Cs2RbCoF6 (Immm)
functional: r2SCAN+U shifted to the HSE06 gap
refractive index n (λ → ∞): 1.53
high-frequency dielectric constant: 2.33
RI at 589 nm: 1.54
V_d: 50
absorption threshold for vertical transitions at α = 1 μm⁻¹: 4.25 eV
calculated onset–gap separation (E_onset − E_gap): 0.08 eV

barium peroxide (P21/c, monoclinic)
functional: r2SCAN shifted to the HSE06 gap
refractive index n (λ → ∞): 1.81
high-frequency dielectric constant: 3.27
RI at 589 nm: 1.84
zero-frequency electronic birefringence Δn(0): 0.121
double refraction for 589 nm light: 0.127
V_d: 38
observed: BaO2 (I4/mmm): refractive index 1.775 (at 589 nm, middle principal value)

Cs2CuS4V (Fddd, orthorhombic)
functional: r2SCAN+rVV10 shifted to the HSE06 gap
refractive index n (λ → ∞): 2.21
high-frequency dielectric constant: 4.90
RI at 589 nm: 2.42
zero-frequency electronic birefringence Δn(0): 0.257
double refraction for 589 nm light: 0.356
absorption threshold for vertical transitions at α = 1 μm⁻¹: 2.67 eV

C8H7FO3 (C2, monoclinic)
functional: r2SCAN+rVV10 shifted to the HSE06 gap
refractive index n (λ → ∞): 1.69
high-frequency dielectric constant: 2.85
RI at 589 nm: 1.72
zero-frequency electronic birefringence Δn(0): 0.290
double refraction for 589 nm light: 0.322
V_d: 28

O7Pb2Rh2 (Fd-3m, cubic)
functional: r2SCAN shifted to the HSE06 gap
refractive index n (λ → ∞): 3.93
high-frequency dielectric constant: 15.5
RI at 589 nm: 4.42
absorption threshold for vertical transitions at α = 1 μm⁻¹: 1.42 eV
calculated onset–gap separation (E_onset − E_gap): 0.28 eV
absorption threshold for vertical transitions at α = 10 μm⁻¹: 1.53 eV

SrMoF6 (C2/m)
functional: r2SCAN+U shifted to the HSE06 gap
refractive index n (λ → ∞): 1.44
high-frequency dielectric constant: 2.06
RI at 589 nm: 1.45
zero-frequency electronic birefringence Δn(0): 0.025
double refraction for 589 nm light: 0.029
absorption threshold for vertical transitions at α = 1 μm⁻¹: 4.60 eV

B2Na5O13P3 (P21, monoclinic)
functional: r2SCAN shifted to the HSE06 gap
refractive index n (λ → ∞): 1.53
high-frequency dielectric constant: 2.33
RI at 589 nm: 1.53
zero-frequency electronic birefringence Δn(0): 0.015
double refraction for 589 nm light: 0.015
V_d: 86

Y3TiO5(OH)3 (P21/m)
functional: r2SCAN shifted to the HSE06 gap
refractive index n (λ → ∞): 1.88
high-frequency dielectric constant: 3.55
RI at 589 nm: 1.91
zero-frequency electronic birefringence Δn(0): 0.016
double refraction for 589 nm light: 0.016
V_d: 46

F15NbOSn6 (Cc, monoclinic)
functional: r2SCAN shifted to the HSE06 gap
refractive index n (λ → ∞): 1.76
high-frequency dielectric constant: 3.10
RI at 589 nm: 1.80
zero-frequency electronic birefringence Δn(0): 0.087
double refraction for 589 nm light: 0.102
V_d: 24

Cl6CsTl2U (R3, rhombohedral)
functional: r2SCAN+U shifted to the HSE06 gap
refractive index n (λ → ∞): 1.76
high-frequency dielectric constant: 3.10
RI at 589 nm: 1.81
zero-frequency electronic birefringence Δn(0): 0.013
double refraction for 589 nm light: 0.013
V_d: 17

Mn3O14P4Sr (P21/c, monoclinic)
functional: r2SCAN+U shifted to the HSE06 gap
refractive index n (λ → ∞): 1.67
high-frequency dielectric constant: 2.78
RI at 589 nm: 1.68
zero-frequency electronic birefringence Δn(0): 0.013
double refraction for 589 nm light: 0.013
V_d: 69

Rb2LiCrI6 (C2/m)
functional: r2SCAN+U+rVV10 shifted to the HSE06 gap
refractive index n (λ → ∞): 2.07
high-frequency dielectric constant: 4.30
RI at 589 nm: 2.35
zero-frequency electronic birefringence Δn(0): 0.058
double refraction for 589 nm light: 0.192
absorption threshold for vertical transitions at α = 1 μm⁻¹: 2.29 eV

Rb4CaCd3Cl12 (Im-3m)
functional: r2SCAN+rVV10 shifted to the HSE06 gap
refractive index n (λ → ∞): 1.72
high-frequency dielectric constant: 2.95
RI at 589 nm: 1.74
V_d: 37
absorption threshold for vertical transitions at α = 1 μm⁻¹: 4.89 eV
calculated onset–gap separation (E_onset − E_gap): 0.72 eV

La2O2(O2) (C2/m)
functional: r2SCAN shifted to the HSE06 gap
refractive index n (λ → ∞): 1.97
high-frequency dielectric constant: 3.88
RI at 589 nm: 2.00
zero-frequency electronic birefringence Δn(0): 0.097
double refraction for 589 nm light: 0.099
V_d: 41

F6FeSr (P-1, triclinic)
functional: r2SCAN+U shifted to the HSE06 gap
refractive index n (λ → ∞): 1.74
high-frequency dielectric constant: 3.01
RI at 589 nm: 1.91
zero-frequency electronic birefringence Δn(0): 0.178
double refraction for 589 nm light: 0.323
absorption threshold for vertical transitions at α = 1 μm⁻¹: 2.15 eV

CuGd2O14S2Te2 (P-1, triclinic)
functional: r2SCAN shifted to the HSE06 gap
refractive index n (λ → ∞): 1.78
high-frequency dielectric constant: 3.18
RI at 589 nm: 1.80
zero-frequency electronic birefringence Δn(0): 0.083
double refraction for 589 nm light: 0.091
V_d: 55